## In4GaAs3Sb2 (space group R3m), +0.5% biaxial strain in the (11-20) plane
r²SCAN+rVV10 results
average volume per atom: 29.8 Å3/atom

## Pd2Pt2Al (space group C2/m), on the lattice of Ni2Pt2Al
DFT-r2SCAN results
remark: without LO-TO splitting
ω<sub>max</sub>(Γ): 329 1/cm

## Cd<sub>3</sub>HgZn<sub>2</sub>Te<sub>6</sub> (space group Cm), ε<sub>biax</sub> = +3% in the (100) plane, all other strains zero
PET-MAD-S 1.6 (machine-learned potential) results
minimum optical phonon frequency ω<sub>min</sub> at the Γ point (imaginary modes negative): 29.59 1/cm

## 1T-zirconium(IV) sulfide
rev-vdW-DF2 results
lattice thermal conductivity (κ<sub>xx</sub> + κ<sub>yy</sub> + κ<sub>zz</sub>)/3 at 300 K: 12.06 W m⁻¹ K⁻¹
basal-plane (⊥ c) lattice thermal conductivity at T = 300 K: 16.20 W m⁻¹ K⁻¹
c-axis component of the lattice thermal conductivity tensor at 300 K: 3.790 W m⁻¹ K⁻¹
mean κ<sub>lat</sub> of the monoisotopic crystal at T = 300 K: 12.25 W m⁻¹ K⁻¹
experiment: thermal conductivity = 2.22 W/(m K)

## Na<sub>2</sub>CdSnTe<sub>4</sub> (space group I-4)
DFT-HSE06 results
average volume per atom: 38.6 Å3/atom

## Ga<sub>5</sub>P<sub>4</sub>Sb (space group Imm2), +1% (100) biaxial strain
GLLB-SC results
calculated lowest direct band-gap energy E<sub>dir</sub>: 0.989 eV

## MgNi2Al (space group P63/mmc)
DFT-r2SCAN results
basal-plane ρ<sub>e</sub>-ph at 300 K: 9.566 uOhm cm
ρ<sub>ph</sub>(300 K) along c: 12.85 uOhm cm
EPC constant λ: 0.318
electron mean free path λ (300 K): 9.674 nm

## HfPd<sub>2</sub>Ag (space group P4/mmm)
DFT-r2SCAN results
calculated E<sub>g</sub>: 0.00 eV